DFT results

| Compound | Symmetry | System | Functional | Remark | ²⁵Mg Fermi contact term a_iso [MHz] | Anisotropic ²⁵Mg hyperfine coupling constant b (A∥ = a + 2b) [MHz] |
|---|---|---|---|---|---|---|
| MgO | Fm-3m | Sc on Mg's site next to interstitial H, charge +1, spin 1/2, about C3v symmetry, nucleus: Mg with 6 O at 2.08 to 2.11 Å, 3.38 Å from the atom with the most spin, mean of 3 alike | HSE06 | this charge is never the stable one; the isotropic part lacks core polarization | -0.62 | -0.20 |
| α-gallium mononitride | - | fluorine-for-nitrogen substitution adjacent to a magnesium-for-gallium substitution (FN–MgGa), charge 0, spin 1/2, about C1 symmetry, nucleus: Mg with 1 F at 1.99 Å and 3 N at 2.01 to 2.02 Å, part of the defect, 3.32 Å from the atom with the most spin | DD-PBE0 on HSE06 geometries | this charge is never the stable one; the isotropic part lacks core polarization | -1.90 | -0.55 |
| cubic diamond (carbon) | - | magnesium substitutional adjacent to a vacancy (MgC–VC), charge -2, spin 1, about D3d symmetry, nucleus: Mg with 6 C at 2.06 to 2.07 Å, part of the defect, 2.06 Å from the atom with the most spin | DD-PBE0 on HSE06 geometries | the isotropic part lacks core polarization | 9.35 | -0.23 |
| α-Al2O3 | R-3c | C on O's site next to Mg on Al's site, charge 0, spin 1/2, about C1 symmetry, nucleus: Mg with 5 O at 1.94 to 2.17 Å, part of the defect, 2.44 Å from the atom with the most spin | r²SCAN on HSE06 geometries | the isotropic part lacks core polarization | -1.76 | -0.99 |
| monoclinic hafnium(IV) oxide | P2_1/c | magnesium-for-hafnium substitution adjacent to an yttrium-for-hafnium substitution (MgHf–YHf), charge 0, spin 1/2, about C1 symmetry, nucleus: Mg with 6 O at 1.98 to 2.30 Å, part of the defect, 2.3 Å from the atom with the most spin | HSE06 | the isotropic part lacks core polarization | 0.77 | -0.25 |
| 4H-SiC | P63mc | F on C's site next to Mg on Si's site, 4H polytype, charge 0, spin 1/2, on the hexagonal site of C and the quasi-cubic site of Si, about C1 symmetry, nucleus: Mg with 1 F at 2.06 Å and 3 C at 2.06 to 2.07 Å, part of the defect, 3.26 Å from the atom with the most spin | HSE06 | this charge is never the stable one; the isotropic part lacks core polarization | -1.10 | -0.59 |
| cubic gallium monophosphide | - | magnesium-for-gallium substitution adjacent to the phosphorus vacancy (MgGa–VP), charge +1, spin 1/2, about C3v symmetry, nucleus: Mg with 3 P at 2.46 Å, part of the defect, 3.95 Å from the atom with the most spin | HSE06 | this charge is never the stable one; the isotropic part lacks core polarization | -5.07 | -1.39 |
| beta-gallium sesquioxide | C2/m | indium-for-gallium substitution adjacent to a magnesium-for-gallium substitution (InGa–MgGa), charge 0, spin 1/2, on the Ga site with 6 O at a mean 2.00 Å and the Ga site with 6 O at a mean 2.00 Å, about C1 symmetry, nucleus: Mg with 6 O at 1.97 to 2.16 Å, part of the defect, 2.13 Å from the atom with the most spin | PBEsol on HSE06 geometries | the isotropic part lacks core polarization | 1.88 | -0.13 |
| bixbyite In2O3 | Ia-3 | Mg on In's site next to N on O's site, charge +2, spin 1, on the In site with 6 O at a mean 2.19 Å, about C1 symmetry, nucleus: Mg with 5 O at 1.99 to 2.16 Å and 1 N at 2.33 Å, part of the defect, 2.33 Å from the atom with the most spin | PBEsol on HSE06 geometries | the isotropic part lacks core polarization | 1.16 | -0.17 |